compound	symmetry	theory	harmonic average of the effective mass of holes over crystal directions [m_0]
C6N6Se3	P21/m	DFT (LDA)	0.691